Calculated properties

Formula, System, Method, Remark, ΔE_elec of the Al–O bond-breaking transition state TS2 vs. separated reactants [kJ/mol]
the aqueous cleavage of the Al-O bond of Al(OH)F(H2O)-OAl(OH)2(H2O) (a cluster model of Al2O3) by HCl, "3 further explicit waters, etchant at 1 mol/L, its parts already together, a path on which the metal first binds the new group", ωB97M-V/SMD//B3LYP-D4, "this method missed its lab check; includes the metal's uptake of water; the metal may hold too few waters; forms with a further bridge, which can be much lower, were left out", -78.4